HfTa2Mo (P4/mmm) | r²SCAN | Hf 5d PDOS per atom integrated over occupied states: 3.1 | occupied Hf 5d band center relative to the Fermi level: -1.60 eV | Ta 5d PDOS per atom integrated over occupied states: 3.9 | occupied Ta 5d band center relative to the Fermi level: -1.87 eV | Mo 4d PDOS per atom integrated over occupied states: 5.4 | occupied Mo 4d band center relative to the Fermi level: -2.10 eV
tetragonal IrRh2Ti3 (No. 123) | r²SCAN | Ti 3d PDOS per atom integrated over occupied states: 2.8 | occupied Ti 3d band center relative to the Fermi level: -2.69 eV | Rh 4d PDOS per atom integrated over occupied states: 8.3 | occupied Rh 4d band center relative to the Fermi level: -3.38 eV | Ir 5d PDOS per atom integrated over occupied states: 7.9 | occupied Ir 5d band center relative to the Fermi level: -3.88 eV
rhombohedral Ir3LuBa4O12 (No. 166) | r²SCAN | Ba 5p PDOS per atom integrated over occupied states: 5.9 | occupied Ba 5p band center relative to the Fermi level: -12.28 eV | Lu 5d PDOS per atom integrated over occupied states: 1.4 | occupied Lu 5d band center relative to the Fermi level: -3.88 eV | Lu 4f PDOS per atom integrated over occupied states: 14 | occupied Lu 4f band center relative to the Fermi level: -2.86 eV
monoclinic CrCuTe4 (No. 12) | r2SCAN+rVV10 | Cu 3d PDOS per atom integrated over occupied states: 9.7 | occupied Cu 3d band center relative to the Fermi level: -3.10 eV | Cr 3d PDOS per atom integrated over occupied states: 4.9 | occupied Cr 3d band center relative to the Fermi level: -2.20 eV | Te 5s PDOS per atom integrated over occupied states: 1.9 | occupied Te 5s band center relative to the Fermi level: -11.45 eV
tetragonal In2Pd8Se (No. 123) | r²SCAN | Se 4p PDOS per atom integrated over occupied states: 4.3 | occupied Se 4p band center relative to the Fermi level: -5.58 eV
orthorhombic SnIn (No. 65) | r²SCAN | In 5s PDOS per atom integrated over occupied states: 1.4 | occupied In 5s band center relative to the Fermi level: -4.55 eV | In 5p PDOS per atom integrated over occupied states: 1.7 | occupied In 5p band center relative to the Fermi level: -4.08 eV | Sn 5s PDOS per atom integrated over occupied states: 1.6 | occupied Sn 5s band center relative to the Fermi level: -6.55 eV
Sc4AsTe4 (C2/m) | r2SCAN+rVV10 | Te 5s PDOS per atom integrated over occupied states: 1.8 | occupied Te 5s band center relative to the Fermi level: -11.76 eV | Te 5p PDOS per atom integrated over occupied states: 4.6 | occupied Te 5p band center relative to the Fermi level: -3.36 eV
monoclinic Ge3As2P (No. 12) | r2SCAN+rVV10 | Ge 4s PDOS per atom integrated over occupied states: 1.3 | centroid of the occupied Ge 4s PDOS (E_VBM = 0): -9.59 eV | Ge 4p PDOS per atom integrated over occupied states: 2.5 | As 4s PDOS per atom integrated over occupied states: 1.7 | centroid of the occupied As 4s PDOS (E_VBM = 0): -10.81 eV | As 4p PDOS per atom integrated over occupied states: 3.4
Rb2GeF6 (P-3m1) | r²SCAN | F 2p PDOS per atom integrated over occupied states: 5.7 | centroid of the occupied F 2p PDOS (E_VBM = 0): -1.24 eV
Li3YI6 (C2) | r2SCAN+rVV10 | Y 4d PDOS per atom integrated over occupied states: 1.8 | I 5p PDOS per atom integrated over occupied states: 5.5 | centroid of the occupied I 5p PDOS (E_VBM = 0): -1.37 eV
triclinic InHg2RbF8 (No. 2) | r²SCAN | In 5p PDOS per atom integrated over occupied states: 0.5 | centroid of the occupied In 5p PDOS (E_VBM = 0): -3.15 eV | F 2p PDOS per atom integrated over occupied states: 5.7 | centroid of the occupied F 2p PDOS (E_VBM = 0): -2.23 eV
cubic GaRhRuSi (No. 216) | r²SCAN | Ru 4d PDOS per atom integrated over occupied states: 7.6 | occupied Ru 4d band center relative to the Fermi level: -3.28 eV | Rh 4d PDOS per atom integrated over occupied states: 8.4 | occupied Rh 4d band center relative to the Fermi level: -3.93 eV | Ga 4s PDOS per atom integrated over occupied states: 1.0 | occupied Ga 4s band center relative to the Fermi level: -8.63 eV
triclinic Ga8Zn2Ag (No. 2) | r²SCAN | Ag 4d PDOS per atom integrated over occupied states: 9.7 | occupied Ag 4d band center relative to the Fermi level: -5.51 eV | Zn 3d PDOS per atom integrated over occupied states: 9.9 | occupied Zn 3d band center relative to the Fermi level: -7.88 eV | Ga 4s PDOS per atom integrated over occupied states: 1.2 | occupied Ga 4s band center relative to the Fermi level: -5.92 eV
monoclinic GaSrSbO5 (No. 15) | r²SCAN | Sb 5p PDOS per atom integrated over occupied states: 1.1 | centroid of the occupied Sb 5p PDOS (E_VBM = 0): -4.42 eV | O 2p PDOS per atom integrated over occupied states: 5.1 | centroid of the occupied O 2p PDOS (E_VBM = 0): -1.92 eV
monoclinic Bi2AuPd4 (No. 12) | r²SCAN | Bi 6p PDOS per atom integrated over occupied states: 3.1 | occupied Bi 6p band center relative to the Fermi level: -3.85 eV
hexagonal InLuO3 (No. 185) | r²SCAN | Lu 5d PDOS per atom integrated over occupied states: 1.1 | centroid of the occupied Lu 5d PDOS (E_VBM = 0): -2.39 eV | Lu 4f PDOS per atom integrated over occupied states: 14 | centroid of the occupied Lu 4f PDOS (E_VBM = 0): -1.65 eV | In 5s PDOS per atom integrated over occupied states: 0.5 | centroid of the occupied In 5s PDOS (E_VBM = 0): -4.95 eV